First-principles data

Within GGA-PBEsol, a neutral O interstitial in Zr₃CN (R32) (30-atom cell, from the pure elements) is found to have a formation energy of -5.83 eV.
A neutral vacant Li site in Ag₃Li (P6₃/mmc) (24-atom cell) was studied in GGA-PBEsol, where its density of states within about 0.4 eV of the Fermi level equals 0.279 states/eV per atom.
Within GGA-PBE, Lu substituting for Hf in NbTaHfC₃ (P3m1) (1 in 4) (remark: doubtful) is found to have a substitution energy of 0.74 eV.
The (100) face of Zn₅Se₃Te₂ (Imm2) (6.2 Å film) was studied in GGA-PBEsol, where its electron affinity equals 3.75 eV.